First-principles data

With r2SCAN with HSE06 band edges, we obtain for vanadium (V, which isn't a vacancy) on Mg's site in MgO in Fm-3m (remark: less sure for a partly filled d or f shell; the host's gap may be too narrow; this method missed its lab check) a transition level above valence band (+2/+1) of 2.10 eV, a transition level below conduction band (+2/+1) of 4.44 eV, a transition level above valence band (+1/0) of 3.76 eV and a transition level below conduction band (+1/0) of 2.78 eV. With PBE0-D3(BJ)//ωB97X-D3(BJ), we obtain for the gas-phase dissociative ionization e⁻ + SnOI2 → SnI2 + O⁺ + 2 e⁻ (remark: not checked against measurements) a thermochemical threshold energy at 0 K of 16.25 eV.